crystal & system & theory & remark & result \\
\hline
a-Si$_3$N$_4$ surface bearing 4.3 NH$_2$ groups and 4.3 NH groups per nm² & tetrakis(tert-butoxo)hafnium adsorbed on a full inhibitor layer of acetylacetone (enol) (bound by Hacac + NH2* → C5H7O2* + NH3; 3.4 per nm²), at a gas pressure of 10 Pa, in a 1.16 nm² simulation cell & transition-state theory on r²SCAN+rVV10 & not checked against measurements; crowded by its periodic images; one patch of a glass that a learned potential made; the slab has a lower form; with estimated vibrations & log10 of the equilibrium fractional coverage by the intact molecule, ignoring reactions (250 °C) -8.2 \\
amorphous Al$_2$O$_3$ surface bearing 7.2 OH groups per nm² & MoO2Cl2 adsorbed on a full inhibitor layer of iodoethane (bound by EtI + H* → C2H5* + HI; 4.5 per nm²), less one molecule per cell,, at a gas pressure of 10 Pa, in a 1.11 nm² simulation cell & transition-state theory on ωB97M-V//r²SCAN+rVV10 & not checked against measurements; one patch of a glass that a learned potential made; the slab has a lower form; with estimated vibrations & log10 of the equilibrium fractional coverage by the intact molecule, ignoring reactions (400 °C) -4.6 \\
bare Cu(111) & H2 adsorbed on a full inhibitor layer of methanesulfonic acid (bound by MeSO3H → CH3SO3* + ½ H2; 5.4 per nm²), 1.48 nm² cell, gas at 10 Pa & transition-state theory on optB88-vdW//r²SCAN+rVV10 & r2SCAN+rVV10 missed its lab check on layers' densities and losses & log10 of the equilibrium fractional coverage by the intact molecule, ignoring reactions (250 °C) -12.5 \\
bare Ru(0001) & (cyclopentadienyl)tris(dimethylamido)hafnium adsorbed on a full inhibitor layer of hexanethiol (bound by HexSH → C6H13S* + ½ H2; 5.7 per nm²), 1.57 nm² cell, gas at 10 Pa & transition-state theory on r²SCAN+rVV10 & not checked against measurements; with estimated vibrations & log10 of the equilibrium fractional coverage by the intact molecule, ignoring reactions (250 °C) -11.5 \\
clean (110) surface of molybdenum & MoO2Cl2 adsorbed on a full inhibitor layer of trimethoxy(phenyl)silane (bound by SiPh(OMe)3 → SiC9H13O3* + ½ H2; 1.3 per nm²), less one molecule per cell,, at a gas pressure of 10 Pa, in a 1.54 nm² simulation cell & transition-state theory on optB88-vdW//r²SCAN+rVV10 & not checked against measurements; with estimated vibrations & log10 of the equilibrium fractional coverage by the intact molecule, ignoring reactions (400 °C) 0.0 \\
amorphous SiO$_2$ surface bearing 4.1 OH groups per nm² & tricarbonyl(trimethylenemethane)ruthenium adsorbed on a full inhibitor layer of acetic acid (bound by AcOH + OH* → C2H3O2* + H2O; 3.4 per nm²), less one molecule per cell,, at a gas pressure of 10 Pa, in a 1.45 nm² simulation cell & transition-state theory on rev-vdW-DF2//r²SCAN+rVV10 & not checked against measurements; one patch of a glass that a learned potential made; the slab has a lower form; with estimated vibrations & log10 of the equilibrium fractional coverage by the intact molecule, ignoring reactions (250 °C) -9.4 \\
hydroxylated m-ZrO$_2$($\bar{1}$11) slab carrying 4.5 bridging OH per nm² & H2 adsorbed on a full inhibitor layer of butylphosphonic acid (bound by BuPO3H2 + OH* → PC4H10O3* + H2O; 4.5 per nm²), at a gas pressure of 10 Pa, in a 1.33 nm² simulation cell & transition-state theory on HSE06-D3(BJ)//r²SCAN+rVV10 & r2SCAN+rVV10 missed its lab check on layers' densities and losses; the reference surface relaxed to a lower form & log10 of the equilibrium fractional coverage by the intact molecule, ignoring reactions (250 °C) -6.6 \\
bare W(110) & bis(ethylcyclopentadienyl)ruthenium adsorbed on a full inhibitor layer of pyridine (bound by pyridine → C5H4N* + ½ H2; 4.7 per nm²), 1.48 nm² cell, gas at 10 Pa & transition-state theory on rev-vdW-DF2//r²SCAN+rVV10 & not checked against measurements; with estimated vibrations & log10 of the equilibrium fractional coverage by the intact molecule, ignoring reactions (250 °C) -8.9 \\
amorphous HfO2 with 6.7 OH per nm² & (cyclopentadienyl)tris(dimethylamido)hafnium adsorbed on a full inhibitor layer of HCOOH (bound by HCOOH + OH* → CHO2* + H2O; 6.7 per nm²), 1.19 nm² cell, gas at 10 Pa & transition-state theory on rev-vdW-DF2//r²SCAN+rVV10 & not checked against measurements; one patch of a glass that a learned potential made; with estimated vibrations & log10 of the equilibrium fractional coverage by the intact molecule, ignoring reactions (250 °C) -7.6 \\
AlN(0001) with θ(NH$_2$) = 0.75 and θ(NH$_3$) = 0.25 per top-layer Al atom & tetrakis(tert-butoxo)hafnium adsorbed, at a gas pressure of 10 Pa, in a 1.00 nm² simulation cell & transition-state theory on HSE06-D3(BJ)//r²SCAN+rVV10 & not checked against measurements; crowded by its periodic images; the polar slab has an unscreened field & log10 of the equilibrium fractional coverage by the intact molecule, ignoring reactions (250 °C) -5.0 \\
clean TiN(100) surface & HfCl4 adsorbed on a full inhibitor layer of trimethoxy(propyl)silane (bound by Si(nPr)(OMe)3 → SiC5H13O2* + CH3O*; 1.7 per nm²), at a gas pressure of 10 Pa, in a 1.78 nm² simulation cell & transition-state theory on optB88-vdW//r²SCAN+rVV10 & not checked against measurements; its electronic state is in doubt; with estimated vibrations & log10 of the equilibrium fractional coverage by the intact molecule, ignoring reactions (250 °C) -7.2 \\
amorphous WO$_3$ with 4.1 OH/nm² (model of the native oxide on W) & butylphosphonic acid adsorbed, at a gas pressure of 10 Pa, in a 1.46 nm² simulation cell & transition-state theory on r²SCAN+rVV10 & not checked against measurements; one patch of a glass that a learned potential made & log10 of the equilibrium fractional coverage by the intact molecule, ignoring reactions (250 °C) -0.2 \\